First-principles data

When SmAuSi [P4/nmm] is calculated with DFT (PBE), the formation energy per atom is -0.55 eV per atom.

When Cu2InAlO4 [C2/m] is calculated with DFT (PBE), the formation energy per atom is -1.55 eV per atom.

We ran AM05 on Ta5CrC3N3 [Imm2] (remark: doubtful: it includes the strain energy of another functional's geometry) and found that its formation energy per atom is -0.63 eV per atom.

When TiReSe4 [P-6m2] is calculated with DFT-LDA (remark: doubtful: it includes the strain energy of another functional's geometry), the formation energy per atom is -0.60 eV per atom.